Calculated properties

When the reaction Ti(CF3COO)2* + CF3COOH(g) → Ti(CF3COO)3* + H* (on O) at a top Ti atom (originally bonded to 5 O) on adsorbate-free rutile-type TiO2(110) (surface unit cell of 1.15 nm²) is calculated with ωB97M-V//r2SCAN+rVV10 (remark: not checked against measurements; a state may be metastable; sensitive to the slab's thickness), the reaction energy of the ligand uptake step is -0.72 eV.

When adsorbed NH2NH on a ruthenium (0001) surface already covered with 1.3 ethylbenzene molecules per square nanometer (1.59 nm² cell, PhEt: ethylbenzene) is calculated with rev-vdW-DF2 (remark: this method missed its lab check on clean surfaces), the ΔE_form (ref. NH3(g) and H2(g)) is 0.37 eV.

We ran ωB97M(2) with measured sublimation enthalpies and rev-vdW-DF2's formation energy of the solid on the reaction NbF5(g) + 13/2 SiH3Cl(g) → NbSi2(s) + 5/4 SiF4(g) + 13/4 SiH2Cl2(g) + 13/2 H2(g), per NbF5 consumed (remark: the same calculation in ωB97M-V missed its lab check) and found that its ΔH_rxn(298 K) is -4.93 eV.

We ran r2SCAN+rVV10 on ZnEt2 adsorbed on amorphous SiO2 with 2.1 OSiMe3 and 2.1 OH per nm² (adsorbed without dissociation, 0.69/nm²) (remark: one small patch, and a learned potential made the glass; the surface is metastable, as it has a lower form) and found that its length of the shortest adsorbate-to-surface Zn-O bond is 2.44 Å and its largest change in zinc-carbon bond length on adsorption is 0.019 Å.

When a short-circuited metal-insulator-metal stack (metal: Pt(111), insulator: wurtzite Zn0.67Mg0.33O(0001)) (8 cation planes thick, ordered alloy with zigzag chains of the rarer cation, fcc Pt strained to fit the film, abrupt single-domain model, at the interface that the polarization points toward) is calculated with r2SCAN+rVV10 (remark: not checked against measurements), the surface density of contacts between the film's Zn and the electrode's Pt is 14.7 per nm², the minimum d(Zn–Pt) across the interface (film Zn, electrode Pt) is 2.55 Å, the average Zn–Pt contact length (Zn in the film, Pt in the electrode) is 2.72 Å, the surface density of contacts between the film's Mg and the electrode's Pt is 11.0 per nm², the minimum d(Mg–Pt) across the interface (film Mg, electrode Pt) is 2.90 Å and the average Mg–Pt contact length (Mg in the film, Pt in the electrode) is 2.91 Å.

We ran RPBE on antimony at the nickel position in NiAl [Pm-3m] (remark: not checked against measurements; may not be converged with the cell's size) and found that its defect formation energy relative to the lowest-energy Sb site at the Ni-rich limit where a native defect becomes spontaneous is 2.78 eV, its defect formation energy relative to the lowest-energy Sb site at the Al-rich limit where a native defect becomes spontaneous is 0.97 eV and its formation energy relative to the most stable Sb site, at the midpoint of the chemical potential range is 1.88 eV.

When an interstitial cobalt atom in V2N [P-31m] is calculated with optB86b-vdW on r2SCAN geometries (remark: not checked against measurements), the Co defect formation energy (reference: elemental bulk Co) is 3.17 eV.

When the bcc Mo(110) / 9 atomic planes of O-terminated monoclinic MoO2(010) / hcp Ru(0001) junction (listed from the bottom up, matched at 23:6:27 surface cells, strained by up to 4%, each crystal's close-packed rows turned from the last one's by 5° then 24°) is calculated with r2SCAN + Landauer transport (remark: this method missed its lab check on sharp joins of pure metals; an idealized interface; a layer is distorted or partly rebuilt; a lower structure may exist), the ASR (area-specific resistance) is 4.18 fΩ m², the average probability that an electron coming from the lower Mo is reflected is 82.0 %, the R̄ (incident from top Ru) is 88.1 % and the areal Landauer conductance is 0.2033 ×10¹⁵ S/m².

When Al–F bond cleavage (Al(N(CH3)2)2F* → Al(N(CH3)2)2* + F*) on the Al termination of γ-TiAl(110) is calculated with optB88-vdW//rev-vdW-DF2 (remark: the same calculation in rev-vdW-DF2 missed its lab check), the reaction barrier measured from the adsorbed reactant is 0.65 eV and the ETS relative to the gas-phase reactant is -2.29 eV.

We ran scalar-relativistic r2SCAN on the isolated neutral K–Pb diatomic system (lowest state found, E(AB) − E(A) − E(B)) (remark: not checked against measurements) and found that its interaction energy ΔE_int at 0.7 Å is 736.3 eV, its interaction energy ΔE_int at 0.8 Å is 450.2 eV and its interaction energy ΔE_int at 0.9 Å is 287.2 eV.

When the band of the antisymmetric Si-N stretch of NH bonded to two Si (one mode per cell) at the reacting site before the step N-H* + Hf(NEtMe)4 → N-Hf(NEtMe)3* + HNEtMe on (0001) surface of β-Si3N4 bearing 6.0 NH2 and 6.0 NH per square nanometer (1.5 nm² supercell) is calculated with rev-vdW-DF2 (remark: such values missed their lab check in r2SCAN+rVV10; less sure, as it couples to atoms that were held), the harm. freq. is 926 cm-1.

When an H atom (neighbours Zn at 1.78 Å (which has 3 O), Zn at 1.85 Å (5 O), In at 2.28 Å (5 O); nearest O at 2.83 and 2.92 Å) at an O vacancy holding one H (charge +1; as H on metal; the missing O was bonded to 2 In and 2 Zn; nearest metals Zn at 2.0 Å, Zn at 2.0 Å, In at 2.1 Å, Zn at 3.2 Å and Ga at 3.3 Å) in amorphous InGaZnO4 (cooled at 270 K/ps) is calculated with HSE06 on r2SCAN geometries (remark: such values missed their lab check, which had only other elements; a learned potential made the glass; includes a lasting rearrangement of the glass), the nuclear quadrupole coupling constant C_Q of ²H is 0.040 MHz and the η (EFG) is 0.64.

We ran rev-vdW-DF2 on CO adspecies on the Si-terminated (011) surface of PtSi (cell axes b < a < c) and found that its d(C_ads–Si_surf), shortest is 1.84 Å and its r(C–O) within the adsorbate is 1.15 Å.

We ran rev-vdW-DF2 on MoCl4 adsorbed on the Si-terminated (112) surface of tetragonal MoSi2 (remark: this method missed its lab check) and found that its binding energy to the surface (negative if bound) is -2.70 eV and its formation energy, ΔE_form, using solid Mo, HCl gas and H2 gas as references is -3.17 eV.

When the splitting of CH2CCH* into CH2C* and CH* on the (010) face of NiSi terminated by nickel and silicon (b the shortest axis, c the longest) is calculated with rev-vdW-DF2 (remark: not checked against measurements), the ΔE of reaction with adsorbates at infinite separation is 0.06 eV.

When interstitial hydrogen diffusion in Ta2C [P-3m1] (tunneling neglected, along the fastest diffusion direction, which lies in the (001) plane) is calculated with r2SCAN + harmonic transition-state theory (remark: not checked against measurements), the log10 of the diffusion coefficient in m²/s at 100 °C is -12.5, the log10 of the diffusion coefficient in m²/s at 400 °C is -9.7, the log10 of the diffusion coefficient in m²/s at 800 °C is -8.5, the activation energy for diffusion from the Arrhenius slope at 400 °C is 0.46 eV and the log10 D0 (D0 in m²/s, T = 400 °C) is -6.3.

We ran HSE on a phosphorus-on-indium antisite defect in zinc-blende InP (lowest-energy configuration for each charge state) and found that its relaxation volume (charge state +1, electron reservoir at the VBM) is -10.1 Å³, its relaxation volume for q = +1, EF at the CBM is 4.1 Å³, its linear strain dependence of the formation energy under in-plane biaxial tension on (001), defect charge +1, Fermi level pinned at the valence band edge is 40 meV/%, its strain derivative of the defect formation energy for uniaxial stress along [110] (tensile strain positive), charge state +1, EF at the VBM, minimum over defect orientations is -7 meV/% and its maximum strain derivative of the defect formation energy over orientations, uniaxial tension along [110], charge state +1, Fermi level at the VBM is 47 meV/%.

When a single B dopant replacing a host atom 5.4 Å under the Cu(100) surface is calculated with rev-vdW-DF2, the signed vertical distance of B above the clean slab's top atoms is -5.39 Å, the off-center displacement of B is 0.36 Å, the distance from the boron atom to its nearest copper neighbor is 2.27 Å, the net charge on boron (Bader partitioning) is -0.27 e and the maximal displacement magnitude among host atoms is 0.15 Å.

We ran r²SCAN on Rh on Ga's site in wurtzite GaN [P63mc] (in its lowest form at each charge) (remark: not checked against measurements) and found that its ε(+/0) − Ev is 1.10 eV, its pressure coefficient of the (+1/0) transition level relative to the valence band maximum is 4 meV/GPa and its pressure coefficient of EC − ε(+1/0) is 32 meV/GPa.

When a C atom (in CH3; bonded to 3 H, and to O of the surface) of reacted CH2 (turned into CH3 (with H from the slab, on O)) on Al2O3 (amorphous, 7.2 surface OH per nm²) (surface coverage 0.90 nm⁻²) is calculated with r2SCAN on r2SCAN+rVV10 geometries (remark: one small patch, and a learned potential made the glass; the surface is metastable, as it has a lower form; other products may be lower), the Bader atomic charge q(C) in the electronic ground state is 0.47 e, the C Bader charge (core-hole state, incl. hole charge) is -0.58 e and the adsorbate's uptake of Bader electrons in response to core ionisation (overstates the charge transfer) is 0.60.

When an unsupported ultrathin film of alpha-phase Ga2O3 (corundum, R-3c) consisting of 7 cation layers parallel to (10-10) (clean slab, indexed to a 5.0 × 5.0 × 13.4 Å bulk cell) is calculated with LDA on r2SCAN+rVV10 geometries (remark: not checked against measurements), the E_surf (mean of both faces) is 1.9 J/m2, the energy relative to the bulk β (C2/m) phase is 554.3 meV per cation, the energy of the crystal that it was cut from relative to the bulk β (C2/m) phase is -6.1 meV per cation and the magnitude of the vacuum-level step across the film is 0.00 eV.

When a self-supporting film (orientation (110), thickness 1.13 nm) of CoSi2 [Fm-3m] (6 monolayers) is calculated with PBEsol on rescaled r2SCAN geometries (remark: this method missed its lab check on elements' work functions), the work function Φ is 4.94 eV.

When one Si atom on free-standing graphene with a divacancy (at its landing site) is calculated with r2SCAN+rVV10, the separation from the middle plane of the host sheet is 1.64 Å, the AIM atomic charge q(Si) is 1.14 e, the magnetic moment in the PAW sphere of Si is 0.00 μB, the shortest distance between the guest Si and the C atoms of the sheet is 2.11 Å, the greatest distance by which a membrane atom is displaced is 0.21 Å and the total spin magnetic moment is 0.00 Bohr magnetons.

When the wurtzite polymorph of Al0.75Sc0.25N with As substituting for 8.33 of every 100 anions (σ = 0, single SQS configuration, Al36Sc12N44As4) is calculated with DFT-LDA (remark: the same calculation in r2SCAN+rVV10 missed its lab check), the optical dielectric constant normal to the c-axis is 5.99 and the ion-clamped dielectric constant parallel to c is 6.60.

We ran dielectric-dependent range-separated hybrid r2SCAN on a single antimony atom adsorbed on a suspended InSe monolayer (remark: the same atoms are lower as another defect; such values missed their lab check) and found that its ε(0/-) − Ev is 1.97 eV, its Ec − ε(0/-) is 1.21 eV and its (0/-1) transition level referenced to vacuum is -4.98 eV.

When Hf0.5Zr0.5O2:Ga (6.25 cat%) in the monoclinic P21/c phase with compensating V_O on 1.56% of sites (on a (001) polar-phase template at -2% epitaxial strain, in its own energetically favored orientation, one Hf15Zr15Ga2O63 quasirandom configuration) is calculated with HSE06 on r2SCAN+rVV10 geometries (remark: not checked against measurements), the calculated VBM–CBM gap (counting any defect levels) is 5.3 eV.

When gaseous TeMe(SH) (name: methyl(sulfanyl)tellurium) is calculated with B2GP-PLYP-D3(BJ)//ωB97X-D3(BJ) (remark: not checked against measurements), the first vertical ionization energy is 8.29 eV, the adiabatic IP is 7.89 eV, the EA_ad is 0.81 eV and the vertical detachment energy of the anion is 1.67 eV.

When adsorbed GeH4 on hydroxylated bixbyite-type Y2O3(111), 3.1 bridging OH/nm² (adsorbed without dissociation, 0.52/nm²) is calculated with HSE06-D3//r2SCAN+rVV10 (remark: not checked against measurements), the ΔE_ads (negative means binding) is -0.51 eV.

When the reaction Al(acac)I2* → AlI2* + acac* on Al-terminated θ-CuAl2(001) (acac: acetylacetonate) is calculated with optB88-vdW//rev-vdW-DF2 (remark: the same calculation in rev-vdW-DF2 missed its lab check; DFT didn't follow the whole path), the ETS relative to the gas-phase reactant is -1.44 eV.

When [VOCl2(H2O)3]+ in water (distorted octahedron, spin multiplicity 1) is calculated with B3LYP-D4/C-PCM with no outer waters, the d(O–H) of the most positively charged hydrogen is 0.974 Å, the vibrational ZPE is 217.0 kJ mol⁻¹ and the CN(V) is 6.

When polar orthorhombic (Pca21) Hf0.5Zr0.5O2 with Ba on 3.12% of the cation sites and compensating vacancies on 1.56% of the O sites (stress-free, one quasi-random Zr16Hf15BaO63 cell, uniform polarization reversal through the tetragonal structure) is calculated with r2SCAN+rVV10 (remark: not checked against measurements), the polarization reversal barrier is 66.4 meV per formula unit, the energy difference between the reversed and initial states at fixed dopant positions is 51.9 meV per formula unit and the switched charge density along c divided by two (Ps) is 47.3 μC cm⁻².

We ran r2SCAN+rVV10//rev-vdW-DF2 on the reaction CH3CCH2* → CH3CCH* + H* on Si-terminated C54-TiSi2(111) (remark: not checked against measurements) and found that its ΔE of reaction with adsorbates at infinite separation is -0.03 eV.